DFT results

We ran r²SCAN on ScAlCO (R-3m, No. 166) and found that its heat of formation is -1.92 eV atom⁻¹. When the (10-10) facet of Nb5Ga4 (P6_3/mcm, No. 193) is calculated with LDA, the surface energy γ is 2.22 J m⁻². When Cd2ZnS3 (Imm2, No. 44) is calculated with the study of doping limits (r²SCAN, against HSE06's band edges), the n-type pinning energy below the CBM is -0.61 eV and the E_pin(p-type) − E_VBM is -0.07 eV. When the (120) surface of SrCoRuO5 (P21/c) is calculated with r²SCAN, the surface energy γ is 0.64 J m⁻². We ran r²SCAN (on a learned potential's structures, which DFT didn't relax again where its forces were small, with any size correction from that potential's own relaxations) on Ga4Sb2O9 (Pbam, No. 55) (ion: Cu, by: interstitial, directions: 1) and found that its migration energy E_m of Cu_i along the easiest route is 1.031 eV. When TiMnSb (P4/nmm, No. 129) is calculated with r²SCAN, the elongation of the Wulff shape is 1, the particle flatness (Wulff model) is 1.58, the fraction of the Wulff shape covered by the predominant {hkl} family is 45 %, the Wulff-averaged surface energy is 0.96 J m⁻² and the formation energy of a 5 nm nanoparticle is -0.253 eV atom⁻¹. We ran r²SCAN on MgHfN2 (R-3m, No. 166) and found that its static dielectric constant ε_0 is 43.2. We ran r²SCAN on the point defect P_i in LaNi5Ge3 (Cmcm, No. 63) (remark: with the framework broken) and found that its P binding energy (one added atom) is -0.94 eV.